First-principles data

Compound	System	Theory	Remark	Result
amorphous Si36N22C28H54 (SiCN:H, [H] = 39 at.%)	reaction Si-CH3 + H2 → Si-H + CH4 of one molecule with one Si-CH3 bond, at one 1.85 Å bond picked for a low product, with the attacked Si bonded to 2 N and 2 C, and the leaving C to 3 H and 1 Si at angles of 108°, 110° and 114° to the bond, in the product	r2SCAN+rVV10	the glass is a bond-switching model	atoms-in-molecules (AIM) charge on the Si undergoing attack 2.92 e; net Bader charge on the reacting molecule's attacking H -0.68 e
a-SiO2	reaction Si-O + CH3OH → Si-OCH3 + H-O of one molecule with one Si-O bond, at the saddle point for breaking one 1.63 Å bond between the attacked Si (bonded to 4 O) and the leaving O (bonded to 2 Si, bond angle 125°), selected for its low transition state	r2SCAN+rVV10	a learned potential made the glass	atoms-in-molecules (AIM) charge on the Si undergoing attack 3.26 e; Bader charge on the leaving O atom -1.55 e; Bader charge q of the O from the incoming molecule -1.34 e; transferred-H Bader charge 0.66 e
SiBCN (amorphous, 8 at% H, model formula Si28B24N54C8H10)	reaction Si-N + H2 → Si-H + H-N of one molecule with one Si-N bond, at one 1.97 Å bond picked for a low transition state, with the attacked Si bonded to 4 N, and the leaving N to 1 B and 3 Si at angles of 82°, 106° and 126° to the bond, in the product	r2SCAN+rVV10	the glass is a bond-switching model	atoms-in-molecules (AIM) charge on the Si undergoing attack 3.04 e; Bader charge on the leaving N atom -2.05 e; net Bader charge on the reacting molecule's attacking H -0.67 e; transferred-H Bader charge 0.44 e
amorphous Si46N32C26H28 (SiCN:H, [H] = 21 at.%)	reaction Si-C + HF → Si-F + H-C of one molecule with one Si-C bond, at one 1.91 Å bond picked for a low product, with the attacked Si bonded to 2 N and 2 C, and the leaving C to 1 H and 3 Si at angles of 84°, 114° and 122° to the bond, in the product	r2SCAN+rVV10	the glass is a bond-switching model	atoms-in-molecules (AIM) charge on the Si undergoing attack 3.10 e; Bader charge on the leaving C atom -1.41 e; Bader charge q of the F from the incoming molecule -0.88 e; transferred-H Bader charge -0.01 e